DFT results

amorphous Ga-Zn mixed oxide with a molar Ga-to-Zn ratio of 1:5, Zn atom (bonded to 4 O; 3.04 Å from the defect) at an O vacancy holding two H (charge +2; as one H on metal and a hydroxyl; the missing O was bonded to 4 Zn; nearest metals Zn at 1.9 Å, Zn at 1.9 Å, Zn at 2.3 Å, Zn at 2.9 Å and Zn at 3.1 Å) by HSE06 on r2SCAN geometries (remark: such values missed their lab check; a learned potential made the glass) => quadrupole coupling C_Q of ⁶⁷Zn 20.0 MHz
amorphous InGaZnO4, Zn atom (bonded to 4 O; 3.48 Å from the defect) at interstitial H (charge +1; as a hydroxyl; nearest metals Ga at 2.5 Å, Ga at 2.5 Å, In at 2.8 Å, In at 2.8 Å and Ga at 3.2 Å) by HSE06 on r2SCAN geometries (remark: such values missed their lab check; a learned potential made the glass; includes a lasting rearrangement of the glass) => quadrupole coupling C_Q of ⁶⁷Zn 16.5 MHz
amorphous In-Ga-Zn-O (In:Ga:Zn = 3:1:1), Zn atom (bonded to 4 O at 1.92 to 2.02 Å), undefected host, quenched structure no. 5 by HSE06 on r2SCAN geometries (remark: such values missed their lab check; a learned potential made the glass) => quadrupole coupling C_Q of ⁶⁷Zn -19.7 MHz
amorphous In-Ga-Zn oxide (In:Ga:Zn = 1:3:6), Zn atom (bonded to 4 O at 1.87 to 1.99 Å), defect-free, quenched sample 8 by r2SCAN meta-GGA (remark: such values missed their lab check; a learned potential made the glass; the sign means little, as η is near 1) => quadrupole coupling C_Q of ⁶⁷Zn 20.7 MHz, field-gradient asymmetry η 0.94
amorphous Ga-Zn mixed oxide with a molar Ga-to-Zn ratio of 1:2, Zn atom (bonded to 4 O at 1.90 to 2.08 Å), undefected host, quenched structure no. 6 by r2SCAN meta-GGA (remark: such values missed their lab check; a learned potential made the glass) => quadrupole coupling C_Q of ⁶⁷Zn 23.5 MHz, field-gradient asymmetry η 0.29
amorphous In-Zn mixed oxide with a molar In-to-Zn ratio of 1:5, Zn atom (bonded to 4 O; 3.33 Å from the defect) at an O vacancy (charge 0; the missing O was bonded to 2 In and 2 Zn; nearest metals In at 1.5 Å, Zn at 2.0 Å, In at 2.5 Å, Zn at 2.5 Å and Zn at 3.3 Å) by HSE06 on r2SCAN geometries (remark: such values missed their lab check; a learned potential made the glass; includes a lasting rearrangement of the glass) => quadrupole coupling C_Q of ⁶⁷Zn 20.6 MHz
amorphous In-Zn mixed oxide with a molar In-to-Zn ratio of 1:2, Zn atom (bonded to 4 O; 2.61 Å from the defect) at interstitial H (charge +1; as a hydroxyl; nearest metals Zn at 2.4 Å, Zn at 2.5 Å, Zn at 2.6 Å, In at 2.7 Å and Zn at 3.0 Å) by LAK on r2SCAN geometries (remark: such values missed their lab check; a learned potential made the glass) => quadrupole coupling C_Q of ⁶⁷Zn 23.8 MHz
amorphous In-Zn mixed oxide with a molar In-to-Zn ratio of 1:3, Zn atom (bonded to 3 O; to 4 O without the defect; 1.48 Å from the defect) at an O vacancy with one H 3.9 Å away (charge -1; as H on metal; the missing O was bonded to 1 In and 3 Zn; the metals nearest to the vacant site are Zn at 1.5 Å, Zn at 1.7 Å, Zn at 1.8 Å, Zn at 2.6 Å and Zn at 2.9 Å) by HSE06 on r2SCAN geometries (remark: such values missed their lab check; a learned potential made the glass; metals trap two of the electrons, and in HSE06 such forms are almost never as stable as charge +1) => quadrupole coupling C_Q of ⁶⁷Zn 14.8 MHz
amorphous In-Ga-Zn-O (In:Ga:Zn = 1:1:4), Zn atom (bonded to 4 O; 2.09 Å from the defect) at an O vacancy (charge +2; the missing O was bonded to 1 Ga and 2 Zn; nearest metals Zn at 2.1 Å, Zn at 2.3 Å, Ga at 2.9 Å, Zn at 3.1 Å and Zn at 3.2 Å) by HSE06 on r2SCAN geometries (remark: such values missed their lab check; a learned potential made the glass) => quadrupole coupling C_Q of ⁶⁷Zn 29.4 MHz
amorphous Ga-Zn mixed oxide with a molar Ga-to-Zn ratio of 1:1, Zn atom (bonded to 3 O at 1.86 to 2.09 Å), undefected host, quenched structure no. 6 by r2SCAN meta-GGA (remark: such values missed their lab check; a learned potential made the glass) => quadrupole coupling C_Q of ⁶⁷Zn 46.5 MHz, field-gradient asymmetry η 0.85
amorphous In-Ga-Zn-O (In:Ga:Zn = 1:3:2), Zn atom (bonded to 4 O; 3.45 Å from the defect) at an O vacancy (charge 0; the missing O was bonded to 2 In and 1 Ga; nearest metals In at 1.3 Å, In at 1.8 Å, Ga at 2.9 Å, Zn at 3.3 Å and Zn at 3.5 Å) by r2SCAN meta-GGA (remark: such values missed their lab check; a learned potential made the glass) => quadrupole coupling C_Q of ⁶⁷Zn 23.3 MHz, field-gradient asymmetry η 0.19
amorphous In-Ga-Zn-O (In:Ga:Zn = 1:2:1), Zn atom (bonded to 4 O; 2.57 Å from the defect) at interstitial H (charge -1; as a hydroxyl; nearest metals Ga at 2.2 Å, Zn at 2.4 Å, Zn at 2.5 Å, Ga at 2.5 Å and Zn at 2.6 Å) by r2SCAN meta-GGA (remark: such values missed their lab check; a learned potential made the glass; metals trap two of the electrons, and in HSE06 such forms are almost never as stable as charge +1; includes a lasting rearrangement of the glass) => quadrupole coupling C_Q of ⁶⁷Zn -27.8 MHz, field-gradient asymmetry η 0.60
amorphous Ga-Zn mixed oxide with a molar Ga-to-Zn ratio of 2:1, Zn atom (bonded to 5 O; to 6 O without the defect; 3.86 Å from the defect) at an O vacancy (charge +2; the missing O was bonded to 2 Ga and 2 Zn; nearest metals Ga at 2.1 Å, Ga at 2.3 Å, Zn at 2.4 Å, Zn at 2.7 Å and Ga at 3.6 Å) by LAK on r2SCAN geometries (remark: such values missed their lab check; a learned potential made the glass) => quadrupole coupling C_Q of ⁶⁷Zn 21.1 MHz
amorphous In-Zn mixed oxide with a molar In-to-Zn ratio of 1:1, Zn atom (bonded to 5 O; to 4 O without the defect; 2.77 Å from the defect) at interstitial H (charge -1; as a hydroxyl; nearest metals Zn at 2.4 Å, Zn at 2.5 Å, Zn at 2.6 Å, Zn at 2.8 Å and In at 3.3 Å) by LAK on r2SCAN geometries (remark: such values missed their lab check; a learned potential made the glass; it may ionize in a larger cell; metals trap two of the electrons, and in HSE06 such forms are almost never as stable as charge +1) => quadrupole coupling C_Q of ⁶⁷Zn -23.7 MHz
amorphous In-Ga-Zn-O (In:Ga:Zn = 2:1:3), Zn atom (bonded to 4 O; 3.76 Å from the defect) at an O vacancy holding one H (charge -1; as H on metal; the missing O was bonded to 3 In; nearest metals In at 2.1 Å, In at 2.6 Å, In at 2.6 Å, Ga at 2.6 Å and Ga at 3.1 Å) by LAK on r2SCAN geometries (remark: such values missed their lab check; a learned potential made the glass; the structure isn't a minimum in HSE06; it may ionize in a larger cell; metals trap two of the electrons, and in HSE06 such forms are almost never as stable as charge +1) => quadrupole coupling C_Q of ⁶⁷Zn 15.1 MHz
amorphous In-Zn mixed oxide with a molar In-to-Zn ratio of 2:1, Zn atom (bonded to 4 O; 3.54 Å from the defect) at interstitial H (charge +1; as a hydroxyl; nearest metals Zn at 2.4 Å, In at 2.6 Å, In at 2.7 Å, In at 2.7 Å and Zn at 3.0 Å) by LAK on r2SCAN geometries (remark: such values missed their lab check; a learned potential made the glass; includes a lasting rearrangement of the glass) => quadrupole coupling C_Q of ⁶⁷Zn 23.7 MHz